WC predicts that TaWN2 (space group Pmn21) (remark: doubtful: it includes the strain energy of another functional's geometry) has a ΔHf of -0.53 eV per atom.
HSE06 gives NiZr2Si2 (space group Immm, No. 71) a ΔHf of -0.97 eV per atom.
rev-vdW-DF2 gives Ba2SiS4 (space group P21/m, No. 11) (remark: doubtful: it includes the strain energy of another functional's geometry) a ΔHf of -1.80 eV per atom.
SCAN+rVV10 predicts that ZnCuLaGe2 (space group I-4m2, No. 119) (remark: doubtful: it includes the strain energy of another functional's geometry) has a ΔHf of -0.60 eV per atom.
HSE06 predicts that HfNb5 (space group Cmmm) has a ΔHf of 0.06 eV per atom.
BLYP predicts that ordered Sr0.75Ca0.25ClBr (space group Cm, No. 8) (remark: doubtful: it includes the strain energy of another functional's geometry) has a ΔHf of -2.41 eV per atom.
LDA gives Ga3Al2AsBi4 (space group Imm2) (remark: doubtful: it includes the strain energy of another functional's geometry) a ΔHf of 0.03 eV per atom.
PBEsol gives Li2ZnF4 (space group I4/mmm) a ΔHf of -2.48 eV per atom.